Simulation summary

HfZrO₄ (Pc, No. 7), missing Hf atom, polar orthorhombic phase, Hf and Zr in alternate (001) planes, charge -1, spin 1/2, about C1 symmetry by HSE06 (remark: the state is in doubt) → total net spin on hafnium atoms 0.01 electrons, total net spin on oxygen atoms 0.99 electrons, total net spin on zirconium atoms 0.00 electrons
monoclinic HfO₂ (P2₁/c, No. 14), N interstitial, charge +2, spin 1/2, about C1 symmetry by PBEsol on HSE06 geometries → total net spin on hafnium atoms 0.03 electrons, total net spin on nitrogen atoms 0.61 electrons, total net spin on oxygen atoms 0.36 electrons
Si-I, Hf interstitial, charge +1, spin 3/2, about Td symmetry by HSE06 → total net spin on hafnium atoms 0.81 electrons, total net spin on silicon atoms 2.19 electrons
HfSiO4 (I41/amd), vacancy of Hf, charge +1, spin 1/2, about C1 symmetry by r2SCAN on HSE06 geometries (remark: the state is in doubt) → total net spin on hafnium atoms -0.01 electrons, total net spin on oxygen atoms 1.02 electrons, total net spin on silicon atoms -0.01 electrons
α-quartz SiO₂, Hf atom occupying a Si lattice site neighboring a missing O atom, charge -1, spin 1/2, about C1 symmetry by PBEsol on HSE06 geometries (remark: a lower, rearranged state exists) → total net spin on hafnium atoms 0.49 electrons, total net spin on oxygen atoms 0.31 electrons, total net spin on silicon atoms 0.20 electrons